First-principles data

gaseous IrCp(C2Me2)(CO), name: (2-butyne)(carbonyl)(cyclopentadienyl)iridium by binary-encounter-Bethe (BEB) theory on G0W0 levels//ωB97X-D3(BJ) (remark: not checked against measurements) -> total electron-impact ionization cross section at 8 eV 0.233 Å², total electron-impact ionization cross section at 10 eV 1.62 Å², total electron-impact ionization cross section at 12 eV 3.61 Å², total electron-impact ionization cross section at 15 eV 7.04 Å², total electron-impact ionization cross section at 20 eV 14.2 Å², total electron-impact ionization cross section at 30 eV 24.3 Å²
gaseous TiCp(OH)2, name: (cyclopentadienyl)dihydroxotitanium by binary-encounter-Bethe (BEB) theory on G0W0 levels//ωB97X-D3(BJ) (remark: not checked against measurements) -> total electron-impact ionization cross section at 8 eV 0.0609 Å², total electron-impact ionization cross section at 10 eV 0.426 Å², total electron-impact ionization cross section at 12 eV 1.33 Å², total electron-impact ionization cross section at 15 eV 3.49 Å², total electron-impact ionization cross section at 20 eV 7.62 Å², total electron-impact ionization cross section at 30 eV 13.6 Å²
gaseous ZrS, name: zirconium monosulfide by binary-encounter-Bethe (BEB) theory on G0W0 levels//ωB97X-D3(BJ) (remark: not checked against measurements; a ground state's spin is unsure; spin-contaminated) -> total electron-impact ionization cross section at 8 eV 0.423 Å², total electron-impact ionization cross section at 10 eV 1.49 Å², total electron-impact ionization cross section at 12 eV 3.28 Å², total electron-impact ionization cross section at 15 eV 5.48 Å², total electron-impact ionization cross section at 20 eV 7.91 Å², total electron-impact ionization cross section at 30 eV 10.3 Å²
gaseous Rh(Me-amd)2, name: bis(N,N'-dimethylacetamidinato)rhodium by binary-encounter-Bethe (BEB) theory on Hartree-Fock orbitals with an ωB97M-V threshold (remark: not checked against measurements) -> total electron-impact ionization cross section at 8 eV 0.167 Å², total electron-impact ionization cross section at 10 eV 1.07 Å², total electron-impact ionization cross section at 12 eV 2.40 Å²
gaseous TiF(NMe2), name: (dimethylamido)fluorotitanium by binary-encounter-Bethe (BEB) theory on G0W0 levels//ωB97X-D3(BJ) (remark: not checked against measurements) -> total electron-impact ionization cross section at 8 eV 0.162 Å², total electron-impact ionization cross section at 10 eV 0.694 Å², total electron-impact ionization cross section at 12 eV 1.35 Å², total electron-impact ionization cross section at 15 eV 2.58 Å², total electron-impact ionization cross section at 20 eV 5.41 Å², total electron-impact ionization cross section at 30 eV 9.49 Å²
gaseous MgCp(tBu), name: (tert-butyl)(cyclopentadienyl)magnesium by binary-encounter-Bethe (BEB) theory on G0W0 levels//ωB97X-D3(BJ) (remark: not checked against measurements) -> total electron-impact ionization cross section at 8 eV 0.0145 Å², total electron-impact ionization cross section at 10 eV 0.904 Å², total electron-impact ionization cross section at 12 eV 2.27 Å², total electron-impact ionization cross section at 15 eV 5.31 Å², total electron-impact ionization cross section at 20 eV 11.5 Å², total electron-impact ionization cross section at 30 eV 20.0 Å²
gaseous Zr(NEt2)2, name: bis(diethylamido)zirconium by binary-encounter-Bethe (BEB) theory on G0W0 levels//ωB97X-D3(BJ) (remark: not checked against measurements; a ground state's spin is unsure; spin-contaminated) -> total electron-impact ionization cross section at 8 eV 1.77 Å², total electron-impact ionization cross section at 10 eV 3.49 Å², total electron-impact ionization cross section at 12 eV 5.26 Å², total electron-impact ionization cross section at 15 eV 9.08 Å², total electron-impact ionization cross section at 20 eV 16.7 Å², total electron-impact ionization cross section at 30 eV 27.2 Å²
gaseous SnMe2(NH2), name: amidodimethyltin by binary-encounter-Bethe (BEB) theory on G0W0 levels//ωB97X-D3(BJ) (remark: not checked against measurements) -> total electron-impact ionization cross section at 8 eV 0.114 Å², total electron-impact ionization cross section at 10 eV 0.508 Å², total electron-impact ionization cross section at 12 eV 1.37 Å², total electron-impact ionization cross section at 15 eV 3.00 Å², total electron-impact ionization cross section at 20 eV 6.36 Å², total electron-impact ionization cross section at 30 eV 10.7 Å²
gaseous MoCp2(NH2), name: amidobis(cyclopentadienyl)molybdenum by binary-encounter-Bethe (BEB) theory on G0W0 levels//ωB97X-D3(BJ) (remark: not checked against measurements) -> total electron-impact ionization cross section at 8 eV 1.41 Å², total electron-impact ionization cross section at 10 eV 3.14 Å², total electron-impact ionization cross section at 12 eV 5.55 Å², total electron-impact ionization cross section at 15 eV 9.81 Å², total electron-impact ionization cross section at 20 eV 17.2 Å², total electron-impact ionization cross section at 30 eV 27.2 Å²
gaseous LaH(NMe2)2, name: bis(dimethylamido)hydridolanthanum by binary-encounter-Bethe (BEB) theory on G0W0 levels//ωB97X-D3(BJ) (remark: not checked against measurements) -> total electron-impact ionization cross section at 8 eV 0.0543 Å², total electron-impact ionization cross section at 10 eV 1.46 Å², total electron-impact ionization cross section at 12 eV 3.25 Å², total electron-impact ionization cross section at 15 eV 6.03 Å², total electron-impact ionization cross section at 20 eV 11.4 Å², total electron-impact ionization cross section at 30 eV 18.6 Å²